First-principles data

Within DFT (PBEsol), KRhF6 (No. 148) (at 5 GPa) is found to have a frequency of the lowest Γ-point optical mode (negative values denote imaginary frequencies) of 117.9 cm-1. Within r²SCAN+D3(BJ), In2Ga2SSe3 (No. 6) is found to have a frequency of the lowest Γ-point optical mode (negative values denote imaginary frequencies) of 48.92 cm-1.